DFT results

1. bare tungsten(110), bis(cyclopentadienyl)dimethylhafnium adsorbed on a full inhibitor layer of ethanol (bound by EtOH → C2H5O* + ½ H2; 6.7 per nm²), less one molecule per cell,, supercell area of 1.48 nm²: r2SCAN+rVV10 (remark: the reference layer relaxed to a lower form) shortest distance from the molecule's Hf to an inhibitor's H 3.27 Å, height of the precursor's Hf above the undisturbed layer's top heavy atom 3.2 Å, net Bader charge of the adsorbed molecule 0.01 e
2. bare ruthenium(0001), tetrakis(dimethylamido)hafnium adsorbed on a full inhibitor layer of pivalic acid (bound by tBuCOOH → C5H9O2* + ½ H2; 3.8 per nm²), less one molecule per cell,, supercell area of 1.57 nm²: r2SCAN+rVV10 shortest distance from the molecule's Hf to an inhibitor's H 2.85 Å, height of the precursor's Hf above the undisturbed layer's top heavy atom 1.2 Å, net Bader charge of the adsorbed molecule 0.01 e
3. bare molybdenum(110), HfCl4 adsorbed on a full inhibitor layer of acetylacetone (enol) (bound by Hacac → C5H7O2* + ½ H2; 3.3 per nm²), supercell area of 1.54 nm²: r2SCAN+rVV10 shortest distance from the molecule's Hf to an inhibitor's H 2.56 Å, height of the precursor's Hf above the undisturbed layer's top heavy atom 2.5 Å, net Bader charge of the adsorbed molecule -0.03 e